Simulation summary

- barium calcium lead telluride (Ba2CaPbTe4) (P2/m): DFT-PBEsol frequency of the lowest Γ-point optical mode (negative values denote imaginary frequencies) 37.91 1/cm, ⟨ε_∞⟩ 8.263, directionally averaged long-wavelength refractive index 2.875
- MoCu2Al (P4/mmm): SevenNet-l3i5 (machine-learned potential) frequency of the lowest Γ-point optical mode (negative values denote imaginary frequencies) 111.2 1/cm
- Cu2CdSiS2Te2 (C2): r2SCAN+D3(BJ)-ATM frequency of the lowest Γ-point optical mode (negative values denote imaginary frequencies) 52.16 1/cm
- HfRhCo4 intermetallic (F-43m): DFT (r2SCAN) frequency of the lowest Γ-point optical mode (negative values denote imaginary frequencies) 128.1 1/cm
- Sc2CS (R3m), (0001) biaxial strain, ε = +1%: DFT-PBEsol frequency of the lowest Γ-point optical mode (negative values denote imaginary frequencies) 209.1 1/cm
- calcium copper phosphide (CaCuP) (P63/mmc): AM05 frequency of the lowest Γ-point optical mode (negative values denote imaginary frequencies) 106.0 1/cm
- W3MoS5Se3 (P3m1), uniaxial strain ∥ [11-20]: -0.8%: rVV10 frequency of the lowest Γ-point optical mode (negative values denote imaginary frequencies) 15.40 1/cm
- scandium aluminum arsenide (ScAl4As5) (I-4): DFT-PBEsol frequency of the lowest Γ-point optical mode (negative values denote imaginary frequencies) 86.94 1/cm
- ReRh2 intermetallic (Cmcm), under an applied pressure of 7.5 GPa: DFT (r2SCAN) frequency of the lowest Γ-point optical mode (negative values denote imaginary frequencies) 105.6 1/cm
- D019 Fe3Sn (P63/mmc): PET-OMat-S (machine-learned potential) frequency of the lowest Γ-point optical mode (negative values denote imaginary frequencies) 111.7 1/cm
- strontium magnesium selenide (SrMg2Se3) (Immm): PET-MAD-S 1.6 (machine-learned potential) frequency of the lowest Γ-point optical mode (negative values denote imaginary frequencies) -69.68 1/cm
- Mn2Ni3Ag (P4/mmm): PET-OMat-S (machine-learned potential) frequency of the lowest Γ-point optical mode (negative values denote imaginary frequencies) 109.8 1/cm
- mercury scandium gold silicide (HgScAu2Si2) (P-6m2), (0001) biaxial strain, ε = +1.5%: PET-OMAD-S (machine-learned potential) frequency of the lowest Γ-point optical mode (negative values denote imaginary frequencies) 62.64 1/cm
- In4GaAs3Sb2 (R3m), at 3 GPa: N12 frequency of the lowest Γ-point optical mode (negative values denote imaginary frequencies) 24.88 1/cm
- TiIrZnAl intermetallic (F-43m): PET-OMat-S (machine-learned potential) frequency of the lowest Γ-point optical mode (negative values denote imaginary frequencies) 112.7 1/cm, average κ_L at 300 K 5.680 W/mK, isotropic average of the lattice thermal conductivity tensor at 300 K in the absence of isotopic disorder 5.770 W/mK
- Ca2ThS4 (Cmmm), -4.5% uniaxial strain along [001]: DFT-PBEsol frequency of the lowest Γ-point optical mode (negative values denote imaginary frequencies) 60.79 1/cm, ⟨ε_∞⟩ 5.157, directionally averaged long-wavelength refractive index 2.271